## a-InGaZnO (In:Ga:Zn = 2:1:2), O atom (of a hydroxyl; neighbours Zn at 2.07 Å (which has 3 O), In at 2.24 Å (6 O), Zn at 2.25 Å (5 O); H at 0.966 Å; 0.97 Å from the defect) at interstitial H (charge -1; as a hydroxyl; nearest metals Zn at 2.6 Å, Zn at 2.7 Å, In at 2.7 Å, Ga at 3.0 Å and Zn at 3.2 Å)
LAK ΔSCF on r²SCAN geometries results
remark: a learned potential made the glass; it may ionize in a larger cell; metals trap two of the electrons, and in HSE06 such forms are almost never as stable as charge +1; includes a lasting rearrangement of the glass; without the cell's charged background, about 0.2 eV higher per unit of positive charge
O 1s core-level shift (CLS) from the mean O binding energy in the pristine film: 1.45 eV

## aqueous Cd(OH)(H$_2$O)$_2$-SH + HCl reaction (Cd–S cleavage, CdS cluster model), 3 extra explicit H2O, [preassociated etchant] = 1 M, via initial coordination of the entering group to the metal
r²SCAN-D4/SMD//B3LYP-D4 results
remark: this method missed its lab check; the change with temperature is unreliable; the metal has fewer neighbors than in many solids, so may react far more easily than its film; the metal may hold too few waters; ωB97M-V's barriers on metals are below measured ones
log10(k$_{Eyring}$/s⁻¹) per bond at 80 °C with 1 mol/L pre-associated etchant: 4.2

## gas-phase ion-pair formation e⁻ + Co(CO)(NO)(NMe3) → Co(CO)(NO)⁻ + NMe3⁺ + e⁻
r²SCAN-D4//ωB97X-D3(BJ) results
remark: not checked against measurements
thermochemical threshold at 0 K: 7.40 eV

## SiH$_2$Cl$_2$ on Si-terminated NbSi$_2$(10$\bar{1}$2) with 7.8 preadsorbed CH$_3$ per nm², slab cell with a surface area of 1.53 nm²
RPBE//rev-vdW-DF2 results
remark: the same calculation in rev-vdW-DF2 missed its lab check on clean surfaces; the surface itself rearranges; it may split as it lands; may include a further rebuilding of the surface
E$_{ads}$ (negative if bound): 0.12 eV

## Mn in the Σ11 (113) symmetric grain boundary with a [1$\bar{1}$0] tilt axis in bcc Mo, dopant on Mo site, 3.04 dopant atoms/nm²
DFT (PBEsol) results
remark: the functionals differ on the solute's moment
Mn impurity moment: 0.00 μ_B

## WSi$_2$ (I4/mmm), V impurity, Δμ$_i$ ≤ 0 and vacancy E$_f$ ≥ 0 as the only bounds on the rich limits, no limits from other compounds
optB86b-vdW on r²SCAN geometries results
remark: not checked against measurements; may not be converged with the cell's size; this route is in doubt
activation energy for interstitial diffusion at equilibrium under W-rich conditions, referenced to the most stable site: 7.57 eV
activation energy for interstitial diffusion at equilibrium under Si-rich conditions, referenced to the most stable site: 8.50 eV

## zincblende AlSb, point defect C$_{\mathrm{Al}}$, charge state -1, free-carrier scattering neglected, defect concentration 1 × 10²⁰ cm⁻³
r²SCAN + T-matrix and Boltzmann transport results
remark: this method missed its lab check on dopants that give free carriers; the defect's scattering is probably a little low
κ$_{lat}$(200 K): 42.3 W m-1 K-1
κ$_{lat}$(400 K): 25.4 W m-1 K-1
κ$_{lat}$(600 K): 17.7 W m-1 K-1

## Si–N bond-breaking reaction between H$_3$PO$_4$ and Si(NHSiH$_3$)(NH$_2$)$_2$-NH$_2$ (silicon nitride in the cluster approximation) under aqueous conditions, explicit solvation by 3 further H2O, 1 mol dm⁻³ etchant, by an associative mechanism
r²SCAN-D4/SMD//B3LYP-D4 results
remark: this method missed its lab check
ΔG of adduct intermediate IM4 with respect to the separate reactants at 25 °C: -68.1 kJ mol⁻¹
ΔG for forming the fifth intermediate, an adduct, from the separate reactants at 25 °C: -110.0 kJ mol⁻¹

## a shorted capacitor of wurtzite Al0.67Sc0.33N (0001) between W(110) electrodes, 8 cation planes thick, ordered alloy with zigzag chains of the rarer cation, bcc W strained to fit the film, abrupt single-domain model, with 1/3 N added for each outermost cation at its top interface, at the bottom electrode
r²SCAN+rVV10 results
remark: this method missed its lab check; includes any change in the interface's bonding
change in electron barrier height on polarisation reversal (pointing away from the electrode minus towards it): -0.53 eV
effective screening length λ$_{eff}$: -0.021 Å

## amorphous phase of LaAlO$_3$, one Ar atom, at one cell's bottleneck, in a ring of 4 Al, 2 La and 6 O atoms, centred 1.13 Å from the nearest atom of the undisturbed glass, closest contact Ar to O 2.59 Å, at the transition state
r²SCAN+rVV10 results
remark: a learned potential made the glass; bonds of the glass change
highest harmonic frequency of the guest (host atoms fixed): 290 1/cm
guest harm. vib. freq. (2nd highest, glass fixed): 160 1/cm

## (10$\bar{1}$0) face of ruthenium with one niobium atom incorporated substitutionally in its first atomic layer
rev-vdW-DF2 results
perpendicular height of niobium measured from the outermost atoms of the clean surface: 0.14 Å
off-centre displacement of the niobium atom: 0.14 Å
Nb–Ru nearest-neighbour distance: 2.65 Å
Nb Bader charge: 1.01 e
maximum host-atom displacement Δr$_{max}$: 0.08 Å

## 2H-MoS$_2$, O$_{\mathrm{S}}$–Se$_{\mathrm{S}}$ pair, 2H structure, lattice parameters fixed at measured values, net charge 0
DFT (r2SCAN) results
remark: such values missed their lab check, which had only other elements
initial-state ΔBE(Mo 3d) vs. defect-free crystal (single atom at r = 1.7 Å from defect center): 0.19 eV
initial-state S 2p core-level binding-energy shift relative to the perfect crystal, averaged over 2 atoms 2.7 Å from the defect center: -0.03 eV
initial-state ΔBE(Mo 3d) vs. defect-free crystal (single atom at r = 2.7 Å from defect center): 0.23 eV
initial-state ΔBE(Mo 3d) vs. defect-free crystal (single atom at r = 2.8 Å from defect center): -0.05 eV
initial-state ΔBE(S 2p) vs. defect-free crystal (single atom at r = 3.3 Å from defect center): 0.03 eV
initial-state ΔBE(S 2p) vs. defect-free crystal (single atom at r = 3.4 Å from defect center): -0.05 eV